| formula | system | functional | remark | result |
|---|---|---|---|---|
| Se-doped GaP (F-43m, 3.9×10²⁰ cm⁻³, 1.56% of P sites substituted) | neutral dopants in a periodic supercell, undoped r2SCAN lattice parameters, without SOC | r2SCAN | the same calculation in HSE06 missed its lab check | calculated electron-induced band gap change in the pristine host (jellium model, equal carrier density) -0.004 eV |
| R3m-structured InGaZnO4 with 7.7×10²⁰ Y atoms per cubic centimeter in place of 6.25% of its Zn atoms | gallium and zinc occupying different crystal layers, neutral dopant superlattice, r2SCAN cell parameters of the undoped host, SOC excluded | LAK on r²SCAN geometries | the same calculation in HSE06 missed its lab check | calculated electron-induced band gap change in the pristine host (jellium model, equal carrier density) 0.010 eV; blue shift of the absorption edge of the undoped host at the same electron concentration in jellium 0.990 eV; electron optical effective mass (undoped host, same electron concentration, jellium background) 0.393 m_0; Drude plasma frequency of the pristine host with the same electron concentration and a uniform compensating background 1.64 eV |